{"compound": "Hf₄TiNbN₆", "space_group": "P3m1, #156", "system": "[0001]–[11̄00] shear strain: +5.4%", "method": "PET-OMat-S (machine-learned potential)", "energy difference ΔE with respect to the unstrained lattice [meV/atom]": 18.44, "shear stress τ [GPa]": 9.917}
{"compound": "TiAl3-type Pd₃In", "system": "uniaxial [100] strain of +3%", "method": "PET-OMat-S (machine-learned potential)", "energy difference ΔE with respect to the unstrained lattice [meV/atom]": 4.268, "uniaxial tensile stress (negative in compression) [GPa]": 2.865}